Simulation summary

Q: What does rev-vdW-DF2 give for the reaction CH3OH* → CH3* + OH* on Ru(0001) precovered with 2.9 CH2CHCH2 per nm² (1.02 nm² cell) (remark: the program warned about an electronic state; a lower path, on which other bonds change too, may exist)?
A: The C-O distance in the transition state (breaking bond) is 2.10 Å, the magnitude of the transition state's imaginary frequency (rigid slab) is 445 cm-1, the net Bader charge on the adsorbate in the transition state is -0.39 e and the zero-point correction to the forward barrier is -0.14 eV.

Q: What does rev-vdW-DF2 give for CHCCHCHO(a) → CHCHCCH(a) + O(a) on the Pt(111) facet?
A: The C-O distance in the transition state (breaking bond) is 1.96 Å, the magnitude of the transition state's imaginary frequency (rigid slab) is 343 cm-1, the net Bader charge on the adsorbate in the transition state is -0.62 e and the zero-point correction to the forward barrier is -0.07 eV.